Simulation summary

Crystal & Symmetry & System & Functional & Remark & Result \\
\hline
monoclinic Cs$_2$TaBr$_2$I$_4$ & #12 & - & DFT (PBEsol) & without LO-TO splitting & highest-frequency Γ mode without LO–TO splitting 206 1/cm \\
CdPb$_{5}$Se$_{3}$Te$_{3}$ & P1, triclinic & neutral Te$_\text{Pb}$ (next to 5 Se and 1 Te), 24-atom supercell, elemental reference states & PET-OMat-S (machine-learned potential) & - & defect formation enthalpy ΔH$_{f}$ 1.48 eV \\
La3Pt4Ge2 & C2/m & (010) surface, 8.6 Å film & DFT (PBEsol) & - & near-Fermi-level density of states (DOS, window half-width ≈ 0.2 eV) 0.769 states/eV per atom \\
Ni$_{4}$Mg$_{3}$P$_{4}$ & C2/m, monoclinic & Cu$_\text{Ni}$, substituted fraction x = 1/12 & DFT-LDA & - & near-Fermi-level density of states (DOS, window half-width ≈ 0.4 eV) 0.416 states/eV per atom \\